1. IrCu3 (space group C2/m): PBE calculated bandgap 0.00 eV
2. Ga$_2$Al$_2$N$_3$P (space group Pmm2): LDA near-Fermi-level density of states (DOS, window half-width ≈ 0.2 eV) 0.049 states/eV per atom, Hill shear modulus 80.94 GPa, E$_{VRH}$ 208.3 GPa